RPBE gives the bcc Mo Σ17(530)/[001] symmetric tilt GB with Cu solute atoms (1.15 solute atoms per nm²) (remark: the same calculation in r2SCAN missed its lab check) a minimum segregation energy over all sites, relative to the most stable bulk Mo site (negative if bound) of -0.77 eV.